| crystal | system | functional | remark | result |
|---|---|---|---|---|
| the reaction Rh(CO)4* → Rh(CO)3* + CO* on Rh(111) precovered with 4.0 CO per nm² | 1.01 nm² cell | rev-vdW-DF2 | this method missed its lab check on clean surfaces' barriers | Ea,rev (from separately adsorbed products) 0.67 eV |
| amorphous InGaZnO4 of low density (5.24 g/cm³) | O atom (bonded to 2 In, 1 Ga and 1 Zn; 3.90 Å from the defect) at an O vacancy holding one H (charge -1; as H on metal; the missing O was bonded to 1 In, 1 Ga and 1 Zn; nearest metals Zn at 1.5 Å, Ga at 1.9 Å, In at 2.2 Å, Zn at 2.7 Å and In at 3.1 Å) | LAK on r2SCAN geometries | such values missed their lab check; a learned potential made the glass; metals trap two of the electrons, and in HSE06 such forms are almost never as stable as charge +1 | nuclear quadrupole coupling constant C_Q of ¹⁷O 1.66 MHz |
| Cl-covered GaAs(110) at a coverage of 4.4 Cl atoms/nm², starting from the clean surface | removal of one surface atom as AsCl3(g), simulation cell with a 1.35 nm² cross-section parallel to the surface | RPBE//r2SCAN+rVV10 | not checked against measurements; a rebuilt layer, which a real surface needn't reach; an upper bound | energy required for removal at the least strongly held site found, any ligands being taken from the surface 3.78 eV |
| non-crystalline Si3N4 with 4.3 surface NH2 and 4.3 surface NH per square nanometer | reaction Mo(C6H6)2 → Mo(C6H6)* + C6H6, 1.16 nm² supercell, gas pressure 10 Pa | transition-state theory on rev-vdW-DF2//r2SCAN+rVV10 | not checked against measurements; its edge-sharing tetrahedra may be unusually reactive; one patch of a glass that a learned potential made; the slab has a lower form | Arrhenius activation energy for desorption of the gaseous product at 250 °C 0.34 eV; common logarithm of k_des in s⁻¹ for the volatile product at 250 °C 12.0 |
| gaseous Al2Me6 | name: trimethylaluminium dimer | binary-encounter-Bethe (BEB) theory on Hartree-Fock orbitals with an ωB97M-V threshold | not checked against measurements | total ionization cross section at an incident electron energy of 10 eV 0.122 Å²; total ionization cross section at an incident electron energy of 12 eV 0.907 Å²; total ionization cross section at an incident electron energy of 15 eV 3.09 Å²; total ionization cross section at an incident electron energy of 20 eV 8.85 Å²; total ionization cross section at an incident electron energy of 30 eV 16.7 Å²; total ionization cross section at an incident electron energy of 50 eV 22.8 Å² |
| ligand-exchange intermediate for TiF4(g) + Al(CH3)3(g) → Ti(CH3)F3(g) + Al(CH3)2F(g) | singlet spin state, old bonds retained alongside the new | ωB97X-D3(BJ) | - | ΔS(298 K, 1 bar) relative to separated reactants -163.5 J/(mol K); sum of Hirshfeld charges on the atoms of the first reactant -0.14 e |
| gas-phase dissociative ionization e⁻ + CF3C≡CF → CF3CC + F⁺ + 2 e⁻ | parent molecule: tetrafluoropropyne | B2GP-PLYP-D3(BJ)//ωB97X-D3(BJ) | this method's mean absolute error is over its lab check's limit | 0 K thermochemical limit for the reaction 23.07 eV |
| Ce-substituted InGaZnO4 (R3m, 25% of the Ga sublattice, 3.1×10²¹ cm⁻³) | periodically doped crystal, Ga and Zn segregated by layer, neutral dopants, cell held at the pristine r2SCAN size and shape, no spin-orbit interaction | LAK on r2SCAN geometries | the same calculation in HSE06 missed its lab check; dopant states pin the Fermi level, so the carrier count is an estimate | conductivity effective mass along c (pristine host, rigid-band model, same electron density) 0.346 m_e; optical mass tensor component normal to c for undoped host bands rigidly filled to the same electron density 0.344 m_e |